Simulation summary

TcAuZn2 in P4/mmm / r2SCAN meta-GGA (remark: the magnetic order is undecided) / max. atomic moment 0.62 μ_B / μ_0M_s 0.00 T / absolute spin polarisation at the Fermi level 0.0 % / E(lowest non-FM order) − E(FM) -1 meV per magnetic atom
Ho2Ni3B6 in Cmmm / r2SCAN meta-GGA (remark: 4f moments left out; the magnetic order is undecided) / max. atomic moment 0.30 μ_B / μ_0M_s 0.06 T / absolute spin polarisation at the Fermi level 17 % / E(lowest non-FM order) − E(FM) 4 meV per magnetic atom
NiCoTi₂O₆ in R3, No. 146 / r2SCAN+U / max. atomic moment 2.58 μ_B / μ_0M_s 0.00 T / E(lowest non-FM order) − E(FM) -3 meV per magnetic atom
LiCu₅Be(BF₄)F₁₂ in P-1, No. 2 / r2SCAN+rVV10 (remark: the magnetic order is undecided) / max. atomic moment 0.76 μ_B / μ_0M_s 0.04 T / E(lowest non-FM order) − E(FM) -17 meV per magnetic atom
Ba₂MnZnSb₂F₂ in P-4m2, No. 115 / r2SCAN meta-GGA / max. atomic moment 4.16 μ_B / μ_0M_s 0.00 T / E(lowest non-FM order) − E(FM) -151 meV per magnetic atom
ThOs in Pm-3m, No. 221 / r2SCAN meta-GGA / max. atomic moment 0.37 μ_B / μ_0M_s 0.00 T / absolute spin polarisation at the Fermi level 0.0 % / E(lowest non-FM order) − E(FM) -15 meV per magnetic atom
ScHfN₂ in P6₃/mmc, No. 194 / r2SCAN meta-GGA (remark: the magnetic order is undecided) / max. atomic moment 0.06 μ_B / μ_0M_s 0.05 T / absolute spin polarisation at the Fermi level 21 %
V₂Ga₅ in P4/mbm, No. 127 / r2SCAN+rVV10 / max. atomic moment 1.69 μ_B / μ_0M_s 0.00 T / absolute spin polarisation at the Fermi level 0.0 % / E(lowest non-FM order) − E(FM) -113 meV per magnetic atom